First-principles data

Ar at the Σ3 (111)[1-10] symmetric tilt grain boundary in fcc Cu, one solute atom per 0.66 nm² / r²SCAN (remark: only its sign was checked against measurements) / ΔW_sep per solute atom (Rice-Wang), as-cleaved solute site, negative for embrittlement: -5.22 eV / ΔW_sep per unit area, no solute redistribution after cleavage: -1.26 J m⁻²
amorphous multicomponent oxide with In, Ga and Zn cations in a mole ratio of 5:1:3, Zn atom (bonded to 3 O; to 4 O without the defect; 1.73 Å from the defect) at an O vacancy (charge 0; the missing O was bonded to 2 In and 2 Zn; nearest metals Zn at 1.6 Å, Zn at 1.7 Å, In at 2.0 Å, In at 2.3 Å and Ga at 3.3 Å) / LAK on r2SCAN geometries (remark: such values missed their lab check; a learned potential made the glass; the structure isn't a minimum in HSE06; the sign means little, as η is near 1) / electric quadrupole interaction constant C_Q(⁶⁷Zn): -12.3 MHz
amorphous SiBCN with 8% H (modelled as Si28B24N54C8H10), one NO molecule, at one cell's bottleneck, in a ring of 5 Si, 2 B and 7 N atoms, centred 1.27 Å from the nearest atom of the undisturbed glass, closest contact N to H 2.08 Å / r2SCAN on r2SCAN+rVV10 geometries (remark: not checked against measurements; the glass is a bond-switching model; the search can miss sites where the gas takes an electron or reacts; for the intact gas, which may also react with the glass) / overall permeation barrier along the optimal minimum-energy path (MEP) through the glass, referenced to the isolated gas species: 1.01 eV
As vacancy in the interfacial region of pseudomorphic In₀.₅Ga₀.₅As on InP(001), z = 3.7 Å into In₀.₅Ga₀.₅As, with z = 0 at interface 1, site surrounded by 2 Ga and 2 In nearest neighbours / TASK (remark: one site in one model; shallow levels aren't counted) / stable charge state at the VBM of In₀.₅Ga₀.₅As: 1 e / stable charge state at the CBM of In₀.₅Ga₀.₅As: -1 e